r2SCAN+rVV10 with HSE06 band edges predicts that H at an interstitial site (H_i) in monoclinic RbBSe3 (P21/c) (in the growth that favours it most) has a formation energy with Fermi level at valence band top (charge +1) of 1.01 eV, a formation energy with Fermi level at valence band top (charge 0) of 1.67 eV and a formation energy with Fermi level at valence band top (charge -1) of 2.42 eV.